CaIrB [#12], (100) face, film 10.4 angstroms in thickness by HSE06 -> workfunction 4.05 eV
Nb4CuGaC2 [P-6m2], (11-20) surface, 6.2 Å film by PBEsol -> workfunction 3.51 eV
Fe2Pd3Ni [#12], (100) face, film 3.9 angstroms in thickness by PBEsol -> workfunction 4.39 eV
CaRu2C2 [#139], (100) face, film 3.8 angstroms in thickness by r²SCAN+SOC -> workfunction 4.27 eV
MgGdAg [P-62m], (10-10) surface, 6.6 Å film by PBEsol (remark: not the ground state; doubtful: the cell's symmetry or starting geometry may have kept it from a lower structure) -> workfunction 3.25 eV
BaTaSe3 [P63/mmc], (10-10) surface, 18.4 Å film by PBEsol -> workfunction 3.34 eV
Ir [#166], (0001) face, film 13.3 angstroms in thickness by PBEsol -> workfunction 5.58 eV; vs lab value: Ir (phase not stated): work function = 5.4 eV (zero-temperature intercept of linear fit in T)
simple cubic Po, (110) face, film 11.7 angstroms in thickness by SOGGA -> workfunction 4.44 eV
LaAgInGa [#216], (110) face, film 12.6 angstroms in thickness by HSE06 -> workfunction 3.67 eV
Y2Ge3 [#71], (001) face, film 8.3 angstroms in thickness by optB88-vdW -> workfunction 1.68 eV
ordered Ta2W0.5Mo2.5 [#123], (110) face, film 9.0 angstroms in thickness by r²SCAN+SOC -> workfunction 4.62 eV
K2Pd3Se4 [Fmmm], (110) surface, 8.2 Å film by PBEsol -> workfunction 4.59 eV
La2AgF8 [C2/m], (010) surface, 5.6 Å film by r²SCAN -> workfunction 5.87 eV
Nb2VSe4 [C2/m], (010) surface, 8.6 Å film by BEEF-vdW (remark: not the ground state) -> workfunction 4.74 eV
CePdP [P63/mmc], (11-20) surface, 4.1 Å film by PBEsol -> workfunction 3.54 eV
Mg3RhCu2 [#123], (110) face, film 11.1 angstroms in thickness by HISS -> workfunction 4.07 eV